DFT results

P<sub>7</sub>Pt<sub>8</sub>Sb<sub>5</sub>Sr<sub>2</sub> (space group #1); optB88-vdW (remark: doubtful: it includes the strain energy of another functional's geometry); ΔH<sub>f</sub> -0.61 eV/atom
GaInSb<sub>2</sub> (space group #26); DFT (PBEsol); ΔH<sub>f</sub> -0.07 eV/atom